Formula & Space group & System & Theory & Total spin magnetic moment of the cell [μB] & max. atomic spin moment ms [μB] \\
\hline
monoclinic AlGaS2Se & Cm, No. 8 & Cd_Al, 1/6 substitution & DFT-r2SCAN & 0.997 & 0.426 \\
calcium titanate-type Al2MgO4 & - & P_Mg, 25% P substitution & WC & 1 & 0.354 \\